DFT results

Task: estimate the r2SCAN, harmonic result for Sr2MgRuSi2 (space group P4/nmm).
Answer: softest optical mode frequency at the Γ point (r2SCAN, negative for an unstable mode) 49 cm⁻¹, highest zone-centre mode frequency from r²SCAN, neglecting LO–TO splitting 333 cm⁻¹, lowest r2SCAN vibrational frequency among modes that double the unit cell (negative for an imaginary mode) 27 cm⁻¹, largest imaginary phonon frequency (r2SCAN, given as negative, 0 if none) 0 cm⁻¹, maximum phonon frequency (r2SCAN) 372 cm⁻¹ and r²SCAN mean phonon frequency 191 cm⁻¹

Task: estimate the DFT-r2SCAN result for tetragonal Ba<sub>4</sub>Zn<sub>2</sub>O (space group P4/mmm).
Answer: ΔE<sub>f</sub> -0.83 eV atom⁻¹

Task: estimate the DFT-r2SCAN result for a (0001)-oriented surface of trigonal Ti<sub>2</sub>TaAu<sub>2</sub>B<sub>4</sub> (space group P-3m1) (remark: on (0001), next to Au).
Answer: r2SCAN E<sub>act</sub> for surface dissociation of H<sub>2</sub>O (gas-phase initial state) 1.43 eV, kinetic barrier to dissociation of surface-bound H<sub>2</sub>O with the r2SCAN meta-GGA 1.70 eV and E<sub>TS</sub> for H<sub>2</sub>O dissociation in r2SCAN 1.43 eV

Q: What does r2SCAN+U give for monoclinic Li<sub>3</sub>Fe<sub>5</sub>O<sub>8</sub> (space group P2<sub>1</sub>/m)?
A: The modulus of rigidity (G) is 76 GPa and the Young's modulus E is 192 GPa.

Task: estimate the r2SCAN+D4 result for a (10-2)-oriented surface of monoclinic (H<sub>3</sub>O)UO<sub>2</sub>(HSeO<sub>3</sub>)(SeO<sub>4</sub>) (space group P2<sub>1</sub>/c).
Answer: valence band maximum below the vacuum level 7.88 eV

Task: estimate the r2SCAN+rVV10 result for monoclinic CsRbNi<sub>12</sub>In<sub>14</sub> (space group P2/m).
Answer: bulk modulus 47 GPa

Q: What does r2SCAN+rVV10 give for monoclinic GeTa<sub>2</sub>O<sub>6</sub> (space group C2/c)?
A: The crystallographic density D<sub>x</sub> is 7.74 g/cc, the decomposition energy ΔE<sub>d</sub> (compound minus competing phases) is 39 meV/atom and the cohesive energy per atom is 6.92 eV atom⁻¹.

Task: estimate the r2SCAN+rVV10 result for tetragonal VO(PO<sub>4</sub>) (space group P4/n).
Answer: modulus of rigidity (G) 52 GPa and Young's modulus E 119 GPa

Task: estimate the DD-RSH-CAM with spin-orbit coupling result for tetragonal KTl<sub>3</sub>F<sub>4</sub> (space group P4/nmm).
Answer: calculated E<sub>g</sub> 4.81 eV

Q: What does the study of adsorption in HSE06 (starting from r2SCAN+rVV10's structures) give for a (001)-oriented surface of monoclinic Co(SCN)<sub>2</sub> (space group C2/m)?
A: The HSE06 adsorption energy of CO is 0.00 eV.

Q: What does HSEsol give for monoclinic Cd<sub>16</sub>Zn<sub>15</sub>InPTe<sub>31</sub> (space group Cm)?
A: The magnetic moment is 0.00 μB per atom.

Task: estimate the r2SCAN+rVV10 result for orthorhombic Mg<sub>14</sub>GeTe<sub>16</sub> (space group Cmm2).
Answer: crystallographic density D<sub>x</sub> 3.91 g/cc, decomposition energy ΔE<sub>d</sub> (compound minus competing phases) 38 meV/atom and cohesive energy per atom 3.13 eV atom⁻¹

Task: estimate the DFT-r2SCAN result for D03 Fe3Co (space group Fm-3m).
Answer: modulus of rigidity (G) 100 GPa and Young's modulus E 258 GPa

Task: estimate the r2SCANh result for tetragonal Nb7TcB8O32 (space group I-42m).
Answer: calculated E<sub>g</sub> 2.22 eV

Task: estimate the DFT-PBEsol result for a (101)-oriented surface of orthorhombic Nb<sub>6</sub>O (space group Fddd).
Answer: workfunction 3.91 eV

Task: estimate the DFT-r2SCAN result for monoclinic BaZnAlF<sub>7</sub> (space group C2/c).
Answer: modulus of rigidity (G) 28 GPa and Young's modulus E 71 GPa